the aqueous oxidation of the Ge-Ge bond of GeH(GeH3)(OH)-GeH3 (a cluster model of germanium) by HO2⁻, 3 further explicit waters, etchant at 1 mol/L, one-step oxidation by ωB97M-V/SMD//B3LYP-D4 (remark: this method missed its lab check; ωB97M-V's barriers for Ge and SiGe are far above those from measured etch rates) => electronic part (gas phase) of the Gibbs activation barrier at 25 °C -80.0 kJ/mol, contribution of implicit solvation to the free energy of activation at 25 °C 102.2 kJ/mol, ZPE contribution to ΔG‡ at 25 °C 5.4 kJ/mol, thermal enthalpy contribution to ΔG‡ at 25 °C 0.1 kJ/mol, activation entropy term −TΔS‡ at 25 °C 54.8 kJ/mol
a free-standing (-111) film of 5 cation layers cut from monoclinic (P21/c) Hf0.5Zr0.5O2, Hf and Zr in alternate planes, bare by r2SCAN on r2SCAN+rVV10 geometries (remark: not checked against measurements) => specific surface energy (mean of both faces) 1.20 J m⁻², relative energy ΔE referenced to monoclinic P21/c bulk 328.3 meV per cation, magnitude of the vacuum-level step across the film 0.00 eV
quartz (SiO2) (space group #154), complex formed by an Al-for-Si substitution and a C-for-Si substitution (Al_Si–C_Si), charge 0, spin 1/2, about C1 symmetry, nucleus: O with 2 Si at 1.61 to 1.62 Å, 2.53 Å from the atom with the most spin by r2SCAN on HSE06 geometries (remark: in a test radical the isotropic part was over 25% off the all-electron value) => ¹⁷O hyperfine coupling (Axx + Ayy + Azz)/3 -18.0 MHz, b(¹⁷O) in A∥ = a + 2b -10.5 MHz
decomposition of surface-bound SiH3I to surface-bound SiH3 and iodine adatom on Cu(111) by harmonic transition-state theory on optB88-vdW//rev-vdW-DF2 (remark: the same calculation in rev-vdW-DF2 missed its lab check on barriers) => log10 kf(200 °C) in s⁻¹ 12.2, log10 kf(300 °C) in s⁻¹ 12.3, log10 kf(400 °C) in s⁻¹ 12.3, log10(k_rev/s⁻¹) at 300 °C, per site at unit coverages 2.9, common logarithm of the reaction probability per molecule striking the surface from the gas at 300 °C -0.1
reaction MoHCp(CO)3* → MoCp(CO)3* + H* on Mo(110) by rev-vdW-DF2 (remark: this method missed its lab check; it probably has a faster way to split) => energy barrier for the surface reaction from the adsorbed initial state 0.01 eV, apparent activation energy relative to the gas-phase reactant -5.47 eV
the gas-phase reaction Al(OSiMe3)3 → Al(OSiMe3)2 + OSiMe3 by PBE0-D3(BJ) (remark: not checked against measurements) => bond dissociation enthalpy at 298 K 536.6 kJ/mol, reaction entropy at 298 K and 1 bar 202 J/(mol K)
monoclinic indium gallium zinc oxide InGaZnO4 (space group #10), Mn-for-Ga substitution (Mn_Ga), Ga and Zn ordered in rows, charge 0, spin 2, about Cs symmetry, nucleus: Ga with 5 O at 1.90 to 2.08 Å, 3.03 Å from the atom with the most spin by PBEsol on HSE06 geometries (remark: the isotropic part lacks core polarization) => gallium-69 contact hyperfine constant 24.0 MHz, b(⁶⁹Ga) (axial hf term, A∥ = a + 2b) 1.03 MHz
CoSi2 (space group Fm-3m), free-standing 1.13 nm thick (110) film, 6 atomic layers, 300 K, current along [1-10] by RPBE on rescaled r2SCAN geometries (remark: not checked against measurements) => width-normalized ballistic conductance at ΔEF = -0.2 eV 8.20 G₀/nm, width-normalized ballistic conductance at ΔEF = -0.1 eV 7.63 G₀/nm, width-normalized ballistic conductance at ΔEF = +0.1 eV 10.7 G₀/nm, width-normalized ballistic conductance at ΔEF = +0.2 eV 10.7 G₀/nm
HF-aided aqueous reaction of water with the SiO2 model cluster Si(OSiH3)2F-OSiH3 that breaks the Si–O bond, 3 further explicit waters, etchant at 1 mol/L, associative path by ωB97M-V/C-PCM//B3LYP-D4 (remark: this method missed its lab check) => ΔGRC relative to isolated reactants (T = 25 °C) 38.8 kJ/mol, first transition-state free energy referenced to the reactants at infinite separation (silicon–oxygen bond formation, 25 °C) 62.5 kJ/mol, ΔG of the adduct intermediate with respect to the separate reactants at 25 °C 56.7 kJ/mol, Gibbs free energy ΔG at 25 °C of the second transition state, involving cleavage of the Si–O bond and 3 hydrogen transfers, referenced to infinitely separated reactants 81.7 kJ/mol, ΔG of the product complex vs. separated reactants (25 °C) 50.1 kJ/mol
gas-phase reaction Zn(NMe2) → Zn + NMe2 by a collision-limit estimate on ωB97M-V//PBE0-D3(BJ) (remark: not checked against measurements) => upper bound on log10(k∞/s⁻¹) at 200 °C 11.7, upper bound on log10(k∞/s⁻¹) at 300 °C 12.4, upper bound on log10(k∞/s⁻¹) at 400 °C 12.8
alpha-Al2O3, Ge-for-Al substitution (Ge_Al), charge +1, no free-carrier scattering, 1e20 defects/cm³, averaged over directions by PBEsol (partly with r2SCAN force constants) + T-matrix and Boltzmann transport (remark: the same calculation in r2SCAN missed its lab check on dopants that give free carriers; the defect's scattering is probably a little low) => relative reduction in κph (300 K) 13 %, Δ(1/κ) at 300 K 4.1 m K/kW
amorphous H12Si108 (a-Si:H, 10 at.% H), reaction Si-H + H2 → Si-H + H2 of one molecule with one Si-H bond, at one 1.5 Å bond picked as typical, with the attacked Si bonded to H at 1.50, Si at 2.33, Si at 2.35 and Si at 2.48 Å, and the leaving H to 1 Si by r2SCAN+rVV10 (remark: not checked against measurements; a learned potential made the glass; some cells of the glass have a lower form) => ΔE(free molecule + empty glass → pre-reaction complex) 0.13 eV
TiO2 in the rutile structure with Al on 1 of the Ti sites and Cl on 1 of the O sites in 8 formula units, lowest arrangement found, stress-free, space group Cm, the ideal rutile cell's axes a ≤ b, single domain at 0 K and fixed strain by DFT-LDA (remark: the same calculation in r2SCAN+rVV10 missed its lab check; the cell is polar, so this may be a frozen ferroelectric's response; undoped rutile TiO2 comes out much too soft) => lowest eigenvalue of ε(0) 41.2, intermediate principal static dielectric constant 97.8, ε_static (largest eigenvalue) 98.3
Mg + Mo system (two neutral atoms in free space), lowest electronic state found, relative to the separate atoms by scalar-relativistic MP2 (remark: not checked against measurements) => interaction energy at a separation of 0.6 Å 557.5 eV, interaction energy at a separation of 0.7 Å 334.0 eV, interaction energy at a separation of 0.9 Å 143.9 eV, interaction energy at a separation of 1 Å 97.11 eV, interaction energy at a separation of 1.1 Å 65.72 eV, interaction energy at a separation of 1.2 Å 43.61 eV
superlattice built from repeated rutile TiO2/SiO2 (001) bilayers, 2 and 1 cation planes in turn, stress-free, space group P21/c by r2SCAN+rVV10 (remark: not checked against measurements) => effective coordination number (ECoN) of Si 6, maximum atomic displacement of Si relative to its ideal position 0.00 angstrom, maximum atomic displacement of O relative to its ideal position 0.12 angstrom
amorphous Ga-Zn oxide (Ga:Zn = 1:1), 36 Zn atoms, defect-free, quenched sample 1 by r2SCAN meta-GGA (remark: such values missed their lab check; a learned potential made the glass) => all-site mean magnitude of C_Q (eQV_zz/h) for ⁶⁷Zn 20.0 MHz, average magnitude of C_Q(⁶⁷Zn) for the 29 Zn atoms bonded to 4 O 21.2 MHz, average magnitude of C_Q(⁶⁷Zn) for the 7 Zn atoms bonded to 5 O 15.2 MHz